{"compound": "BN", "space_group": "F-43m", "system": "recoil event initiated on the nitrogen sublattice, 184-atom simulation box at 0 K, one trajectory at recoil energy 29.7 eV, 4 bonded B neighbours, knock-on direction tilted approx. 3° from [110] and 33° from the direction towards one of them, N atom 2.5 Å forward along the recoil axis and 0.1 Å off it", "method": "r²SCAN molecular dynamics", "primary knock-on atom (PKA) kinetic energy E_k at a simulation time of 2.78 fs [eV]": 23.17, "primary knock-on atom (PKA) kinetic energy E_k at a simulation time of 3.93 fs [eV]": 17.77, "primary knock-on atom (PKA) kinetic energy E_k at a simulation time of 5.16 fs [eV]": 13.59, "primary knock-on atom (PKA) kinetic energy E_k at a simulation time of 8.14 fs [eV]": 9.07, "primary knock-on atom (PKA) kinetic energy E_k at a simulation time of 11.86 fs [eV]": 3.73, "primary knock-on atom (PKA) kinetic energy E_k at a simulation time of 17.09 fs [eV]": 1.13}
{"compound": "InGaAs2", "system": "recoiling As atom, CuAu-ordered zinc blende structure, bonded to 2 Ga and 2 In, 144-atom cell at 0 K, kicked about 3° off [1-11], 5° from pointing at a bonded neighbour, on a line that passes 0.2 Å from the Ga atom 2.5 Å ahead, one trajectory after a recoil of 9.95 eV", "method": "r²SCAN molecular dynamics", "primary knock-on atom (PKA) kinetic energy E_k at a simulation time of 61.89 fs [eV]": 1.04, "primary knock-on atom (PKA) kinetic energy E_k at a simulation time of 90.39 fs [eV]": 0.77, "primary knock-on atom (PKA) kinetic energy E_k at a simulation time of 137.12 fs [eV]": 0.17, "primary knock-on atom (PKA) kinetic energy E_k at a simulation time of 204.62 fs [eV]": 0.05, "primary knock-on atom (PKA) kinetic energy E_k at a simulation time of 302.12 fs [eV]": 0.09, "primary knock-on atom (PKA) kinetic energy E_k at a simulation time of 452.12 fs [eV]": 0.07}
{"compound": "Sb2Te3", "system": "recoil event initiated on the tellurium sublattice, tetradymite, 140-atom cell, T = 0 K, lattice relaxed with r2SCAN+rVV10, knock-on atom with 3 Sb neighbours, launched along [0.93 -1 0.07 0.06], 19° from pointing straight at a bonded neighbour, 1.0 Å miss distance from the Sb atom 2.8 Å ahead, one MD trajectory, recoil energy 18.8 eV", "method": "r²SCAN molecular dynamics", "primary knock-on atom (PKA) kinetic energy E_k at a simulation time of 7.22 fs [eV]": 18.42, "primary knock-on atom (PKA) kinetic energy E_k at a simulation time of 11.51 fs [eV]": 17.56, "primary knock-on atom (PKA) kinetic energy E_k at a simulation time of 15.92 fs [eV]": 15.78, "primary knock-on atom (PKA) kinetic energy E_k at a simulation time of 23.21 fs [eV]": 10.54, "primary knock-on atom (PKA) kinetic energy E_k at a simulation time of 36.42 fs [eV]": 4.36, "primary knock-on atom (PKA) kinetic energy E_k at a simulation time of 54.32 fs [eV]": 3.88}
{"compound": "GaP", "space_group": "F-43m", "system": "recoil event initiated on the gallium sublattice, one 35.7 eV recoil event along [1 1 0.17] in a 144-atom cell at 0 K, 4-fold coordinated by P, launched 28° from the vector to a bonded neighbour, initial line of flight passing 0.5 Å from the Ga atom 3.8 Å ahead", "method": "r²SCAN molecular dynamics", "primary knock-on atom (PKA) kinetic energy E_k at a simulation time of 652.97 fs [eV]": 0.74, "primary knock-on atom (PKA) kinetic energy E_k at a simulation time of 976.46 fs [eV]": 0.29, "primary knock-on atom (PKA) kinetic energy E_k at a simulation time of 1466.91 fs [eV]": 0.08}
{"compound": "HfO2", "system": "recoil event initiated on the hafnium sublattice, monoclinic baddeleyite, a < b < c, β = 99°, bonded to 7 O, 192-atom supercell at 0 K, recoil about 3° off a bond axis, pointing towards that neighbour, 3° from pointing at a bonded neighbour, 112° from the c axis, impact parameter 0.2 Å to the O atom 2.0 Å ahead, single trajectory at 51.4 eV recoil energy", "method": "r²SCAN molecular dynamics", "primary knock-on atom (PKA) kinetic energy E_k at a simulation time of 92.81 fs [eV]": 0.63, "primary knock-on atom (PKA) kinetic energy E_k at a simulation time of 139.21 fs [eV]": 0.44, "primary knock-on atom (PKA) kinetic energy E_k at a simulation time of 206.61 fs [eV]": 0.23, "primary knock-on atom (PKA) kinetic energy E_k at a simulation time of 311.6 fs [eV]": 0.50, "primary knock-on atom (PKA) kinetic energy E_k at a simulation time of 465.35 fs [eV]": 0.50, "primary knock-on atom (PKA) kinetic energy E_k at a simulation time of 694.09 fs [eV]": 0.01}
{"compound": "GaSb", "space_group": "F-43m", "system": "recoil event initiated on the antimony sublattice, 144-atom simulation box at 0 K, one trajectory at recoil energy 13.1 eV, 4 bonded Ga neighbours, knock-on along [1 0.08 0.09] at 55° to the direction towards one of them, Ga atom 4.8 Å forward along the recoil axis and 1.6 Å off it", "method": "r²SCAN molecular dynamics", "primary knock-on atom (PKA) kinetic energy E_k at a simulation time of 7.68 fs [eV]": 12.54, "primary knock-on atom (PKA) kinetic energy E_k at a simulation time of 10.2 fs [eV]": 12.15, "primary knock-on atom (PKA) kinetic energy E_k at a simulation time of 15.38 fs [eV]": 11.15, "primary knock-on atom (PKA) kinetic energy E_k at a simulation time of 23.63 fs [eV]": 9.41, "primary knock-on atom (PKA) kinetic energy E_k at a simulation time of 35.83 fs [eV]": 7.46, "primary knock-on atom (PKA) kinetic energy E_k at a simulation time of 53.03 fs [eV]": 5.85}
{"compound": "InP", "space_group": "F-43m", "system": "recoil event initiated on the indium sublattice, one 15.7 eV recoil event along [0.27 -0.77 1] in a 144-atom cell at 0 K, 4-fold coordinated by P, launched 48° from the vector to a bonded neighbour, initial line of flight passing 1.0 Å from the In atom 4.0 Å ahead", "method": "r²SCAN molecular dynamics", "primary knock-on atom (PKA) kinetic energy E_k at a simulation time of 837.73 fs [eV]": 0.09}
{"compound": "GaN", "space_group": "P63mc", "system": "recoil event initiated on the nitrogen sublattice, wurtzite phase, 15.7 eV PKA bonded to 4 Ga, 192 atoms, T = 0 K, launched ~3° off [11-20] and 38° off the vector to a bonded neighbor, aimed to miss the N atom 3.2 Å ahead by 0.2 Å, one MD run", "method": "r²SCAN molecular dynamics", "primary knock-on atom (PKA) kinetic energy E_k at a simulation time of 26.91 fs [eV]": 2.44, "primary knock-on atom (PKA) kinetic energy E_k at a simulation time of 38.41 fs [eV]": 1.29, "primary knock-on atom (PKA) kinetic energy E_k at a simulation time of 59.07 fs [eV]": 0.02, "primary knock-on atom (PKA) kinetic energy E_k at a simulation time of 88.78 fs [eV]": 0.45, "primary knock-on atom (PKA) kinetic energy E_k at a simulation time of 130.89 fs [eV]": 0.70, "primary knock-on atom (PKA) kinetic energy E_k at a simulation time of 195.81 fs [eV]": 0.16}